First-principles data

* costibite CoSbS (Pmn21): r2SCAN meta-GGA formation energy -0.4 eV per atom
* Ba2Bi4Hg3Mg (P-4m2, #115): r2SCAN+rVV10 density 8.98 g/cm³, cohesive energy 2.35 eV/atom, states at Fermi level 0.138 per eV per atom
* CsTl2Br3 (P-3m1): r2SCAN+rVV10 volume 34 Å³ per atom
* KSCN (Cm): r2SCAN meta-GGA net magnetic moment 0.0 μB per atom
* Li3Mg4Hf9Cd2 (R3): r2SCAN meta-GGA volume 21 Å³ per atom
* AsCs2Fe2P (P4mm, #99): r2SCAN meta-GGA net magnetic moment 0.0 μB per atom
* FeGaO6Te (Cmmm, #65): r2SCAN+U computed least direct gap 2.43 eV
* MnAuZn (Pnma): r2SCAN meta-GGA largest atomic moment 4.09 μB, magnetisation 1.05 T, size of the spin polarisation at Fermi level 9 %, lead of parallel spins over the best other order 22.3 meV per magnetic atom
* Mn2SiO4 (I-42d): r2SCAN meta-GGA net magnetic moment 0.0 μB per atom
* alpha-O2Pb: r2SCAN meta-GGA net magnetic moment 0.0 μB per atom
* cubic Cl6Cs2CuSb: r2SCAN meta-GGA density 3.92 g/cm³, energy above competing phases 27 meV/atom, cohesive energy 3.05 eV/atom
* MnO2Sr (R-3m, #166), double counting: following, kelvin: 600: PBEsol+DMFT at 600 K, paramagnetic gap of the paramagnet by DMFT 4.2 eV, paramagnet's largest lasting local moment along one axis by DMFT 4.9 μB, largest instantaneous local moment along one axis by DMFT 4.88 μB
* BiISe (Pnma, #62): optB86b-vdW formation energy -0.4 eV per atom [observed: formation enthalpy = -27.2 kcal/mol (vapour pressure measurement)]
* MnFeGaSe4 (I-4), transition: Curie: r2SCAN linear response, mean field mean-field Curie temperature by linear response 745 K
* Bi4O7 (P-1): DD-r2SCANH with spin-orbit coupling excess of the least direct gap over the band gap by DD-r2SCANH 0.14 eV
* CaSiF6 (R-3), no spin: r2SCAN meta-GGA bulk modulus 12 GPa
* marcasite-type FeP2 (Pnnm, #58): DFT (PBE) density 5.13 g/cm³, energy above competing phases -59 meV/atom, cohesive energy 4.53 eV/atom [observed: density = 5.07 g/cm³ (X-ray)]
* BBeHoOs (P2_12_12_1, #19): DFT (PBE) shear modulus 105 GPa, Young's modulus 262 GPa
* Cl3NbRb (P-6m2, #187): r2SCAN+rVV10 computed band gap 1.4 eV
* CuBrCl8 (P-1): DFT (PBE) formation energy -0.1 eV per atom
* Br6PbSe (R-3, #148): HSE06 hybrid DFT computed band gap 1.7 eV
* Ga3Ta (I4/mmm, #139): DFT (PBE) bulk modulus 127 GPa
* Co3NaO6 (C2/m, #12): r2SCAN+rVV10 computed band gap 0.0 eV
* AgIn5Se8 (P-42m, #111): r2SCAN meta-GGA bulk modulus 30 GPa